Compound  Space group  Theory  Remark  Highest zone-center phonon [cm⁻¹]
As1 In2 Sb1  P4̄m2, No. 115  vdW-DF-cx  without LO-TO splitting  200
barium strontium zirconium oxide (BaSrZr₂O₆)  P4/mmm, No. 123  PBEsol  without LO-TO splitting  757